Simulation summary

| Crystal | Case | Method | Remark | Adsorption energy before reaction (negative if bound) [eV] | Reaction energy (from the separated reactants to the separated products) [eV] | Reaction energy (from the separated reactants to the adsorbed products, before desorption) [eV] | Desorption energy of the gaseous product [eV] |
|---|---|---|---|---|---|---|---|
| α-cristobalite SiO<sub>2</sub>(101) surface with 4.9 single silanol groups/nm² | reaction O-GeCl3* + NH3 → O-GeCl2(NH2)* + HCl (co-reactant's ligand exchange; following O-H* + GeCl4 → O-GeCl3* + HCl; the grafted Ge is bonded to one O of the surface), simulation box cross-sectional area: 1.63 nm2 | RPBE//r2SCAN+rVV10 | not checked against measurements | -0.29 | 0.25 | 0.14 | 0.11 |